Calculated properties

Q: What does LDA give for Hf<sub>3</sub>TaN (Pm-3m) (remark: without LO-TO splitting)?
A: The maximum zone-center phonon frequency (no LO-TO splitting) is 562 cm⁻¹.

Task: estimate the r²SCAN result for Ca3SiF2 (Cmcm) (remark: doubtful).
Answer: average electron effective mass 0.57 m₀

Q: What does MACE-MPA-0 (machine-learned potential) give for GeSi<sub>2</sub> (P-3m1) (+1% biaxial strain in the (0001) plane)?
A: The strain energy is 2.342 meV per atom and the average in-plane stress (σ<sub>xx</sub> + σ<sub>yy</sub>)/2 (tensile > 0) is 1.737 GPa.

Task: estimate the PET-OMAD-S (machine-learned potential) result for BaCaCu<sub>2</sub>Ag<sub>2</sub> (P-3m1) (remark: without LO-TO splitting).
Answer: maximum zone-center phonon frequency (no LO-TO splitting) 186 cm⁻¹

Q: What does vdW-DF2 give for GaAl<sub>2</sub>NP<sub>2</sub> (Imm2) (at 3 GPa)?
A: The calculated energy gap is 0.70 eV.

Task: estimate the PBEsol on HSE06 bands + spin-orbit coupling result for Ca<sub>2</sub>SSe (P4/mmm).
Answer: 300 K electron mobility averaged over x, y and z 66.88 cm² V⁻¹ s⁻¹, electron mobility perpendicular to the c axis at 300 K 68.47 cm² V⁻¹ s⁻¹, μ<sub>n</sub> (∥ c, T = 300 K) 63.70 cm² V⁻¹ s⁻¹, average electron mobility in the strained plane at 300 K 68.47 cm² V⁻¹ s⁻¹, electron mobility μ<sub>e</sub> normal to the strain plane at 300 K 63.70 cm² V⁻¹ s⁻¹ and isotropically averaged hole mobility (T = 300 K) 36.52 cm² V⁻¹ s⁻¹

Q: What does HISS give for MgSnSe<sub>2</sub> (R-3m) (at 2 GPa)?
A: The calculated minimum direct band gap is 0.700 eV.

Task: estimate the GGA-PBEsol result for YSc<sub>2</sub>InN<sub>4</sub> (Pmm2).
Answer: lowest optical phonon frequency at Γ (imaginary shown as negative) 103.2 cm⁻¹

Q: What does GGA-PBEsol give for Sr<sub>2</sub>Cr<sub>3</sub>As<sub>2</sub>O<sub>2</sub> (I-4m2) (at 8 GPa)?
A: The lowest optical phonon frequency at Γ (imaginary shown as negative) is 59.34 cm⁻¹.

Task: estimate the PET-MAD-S 1.6 (machine-learned potential) result for CdP<sub>2</sub>O<sub>6</sub> (P-31m).
Answer: lowest optical phonon frequency at Γ (imaginary shown as negative) 150.1 cm⁻¹

Task: estimate the optB88-vdW result for Pt2PdAl (P4/mbm).
Answer: volume 15.2 Å^3/atom

Q: What does GFN1-xTB (tight binding) give for Ga<sub>2</sub>AlAs<sub>3</sub> (C222)?
A: The volume is 23.2 Å^3/atom.

Q: What does GGA-PBEsol give for Ga<sub>3</sub>Al<sub>2</sub>P<sub>5</sub> (Imm2)?
A: The volume is 20.3 Å^3/atom.

Q: What does GGA-PBEsol give for CrB-type YGe (-2.4% uniaxial strain along [100])?
A: The calculated energy gap is 0.00 eV.
In the lab, unstrained YGe (Cmcm) shows a band gap of 0 eV (metallic, no gap).

Task: estimate the rSCAN result for L12 TiCo<sub>3</sub> (remark: doubtful).
Answer: density of states N(E) averaged over approximately E<sub>F</sub> ± 0.2 eV 0.847 states/eV per atom, mean magnitude of the group velocity on the Fermi surface 2.797 10⁵ m/s, spin polarization around the Fermi energy -91.76 % and max. atomic spin moment m<sub>s</sub> 1.253 μ_B

Task: estimate the HSE06 result for Mg5PdSn (P4/mmm).
Answer: volume 21.2 Å^3/atom